At the transition-state theory on HSE06-D3(BJ)//r2SCAN+rVV10 level, SiH3Cl adsorbed on amorphous HfO2 with 6.7 OH/nm² (in-plane cell area 1.19 nm², pressure of the gas 10 Pa) (remark: not checked against measurements; one patch of a glass that a learned potential made) shows a log10 of the equilibrium fractional coverage of the molecular (non-dissociated) precursor state at 250 °C, ignoring its reactions of -5.7. At the transition-state theory on optB88-vdW//r2SCAN+rVV10 level, TiI4 adsorbed on a full inhibitor layer of aniline (bound by aniline → C6H6N* + ½ H2; 4.5 per nm²), less one molecule per cell, on TiN (100), bare (in-plane cell area 1.78 nm², pressure of the gas 10 Pa) (remark: not checked against measurements; with estimated vibrations) shows a log10 of the equilibrium fractional coverage of the molecular (non-dissociated) precursor state at 400 °C, ignoring its reactions of -8.3.